Calculated properties

The (001) surface of MnP-type PtSi (8.9 Å film) was studied in DFT (PBE), where its surface energy equals 1.5 J/m². Within WC, the (110) surface of WP (I41md) (6.8 Å film) (remark: doubtful: it includes the strain energy of another functional's geometry) is found to have a surface energy of 2.1 J/m². The (001) surface of Hf2MgO5 (Cmcm) (5.2 Å film) was studied in SevenNet-l3i5 (machine-learned potential), where its surface energy equals 1.6 J/m². The (010) surface of ordered Hf0.5Ti0.5Si2 (Amm2) (3.6 Å film) was studied in DFT (PBE), where its surface energy equals 1.9 J/m². Within PET-MAD-S 1.6+D3(BJ) (machine-learned potential), the (100) surface of ordered Sc0.5In0.5N (C2/m) (4.8 Å film) is found to have a surface energy of 2.7 J/m². Within MACE-MPA-0 (machine-learned potential), the (10-10) surface of AlSc2 (P63/mmc) (8.4 Å film) is found to have a surface energy of 1.4 J/m². Within PET-OMat-S (machine-learned potential), the (11-20) surface of Ga3AsSb2 (P3m1) (4.3 Å film) is found to have a surface energy of 0.4 J/m². Within SevenNet-0 (machine-learned potential), the (0001) surface of Ni3Hf (P63/mmc) (10.7 Å film) is found to have a surface energy of 1.7 J/m². Within MACE-MPA-0 (machine-learned potential), the (100) surface of Al4Eu (I4/mmm) (4.3 Å film) is found to have a surface energy of 1.0 J/m². Within DFT (PBEsol), the (11-20) surface of FeLiO2 (R-3m) (8.4 Å film) is found to have a surface energy of 1.3 J/m². The (101) surface of C16 CuAl2 (9.4 Å film) was studied in DFT (PBEsol), where its surface energy equals 1.3 J/m². The (10-10) surface of alpha-Ta2C (P-3m1) (10.7 Å film) was studied in rev-vdW-DF2 (remark: doubtful: it includes the strain energy of another functional's geometry), where its surface energy equals 4.0 J/m².